DFT results

one-shot HSE06 on r2SCAN+rVV10 orbitals and geometries predicts that a slab model of the orthorhombic Pca21 ZrO2 (011) surface (free-standing, 8 cation layers) (c as the polar axis, 2 O removed from each side per 38 Å² cell, 2 F added for every O removed) (remark: not checked against measurements; includes the effect of the field from its faces' net charge; it may have no barrier to the lower form; only metastable) has a slab excess energy over the bulk crystal and isolated HF and H2O at 0 K, divided by the combined area of both faces of -0.371 J/m2 and an energy with respect to the bulk monoclinic (P21/c) phase and isolated HF and H2O molecules at 0 K of -47.2 meV per cation.

LDA on r2SCAN+rVV10 geometries predicts that a free-standing (101) film of 8 cation layers cut from polar orthorhombic (Pca21) Hf0.5Zr0.5O2 (polar axis c, Hf and Zr in alternate planes, with 2 × (F⁻ added on the positive face and O replaced by F on the negative face) per 37 Å² cell) (remark: not checked against measurements; includes the effect of the field from its faces' net charge; it may have no barrier to the lower form; only metastable) has a slab excess energy over the bulk crystal and isolated HF and H2O at 0 K, divided by the combined area of both faces of 0.834 J/m2, an energy with respect to the bulk monoclinic (P21/c) phase and isolated HF and H2O molecules at 0 K of 282.9 meV per cation and a formation energy per surface charge pair from the bare film and HF, with H2O as byproduct (negative values are favorable) of -2.806 eV.

one-shot HSE06 on r2SCAN+rVV10 orbitals and geometries predicts that a slab model of the orthorhombic Pca21 HfO2 (101) surface (free-standing, 8 cation layers) (c as polar axis, peroxo groups on both surfaces from 3 additional O per 36 Å² on each) (remark: not checked against measurements; includes the effect of the field from its faces' net charge; it may have no barrier to the lower form; only metastable) has a surface excess energy per unit area relative to the parent crystal and gaseous O2 at 0 K, averaged over both sides of 2.563 J/m2, an E − E_ref (ref.: bulk monoclinic P21/c with isolated O2 at 0 K) of 799.8 meV per cation and a peroxide formation energy per added O, referenced to the clean slab and O2 (negative = exothermic) of 0.479 eV.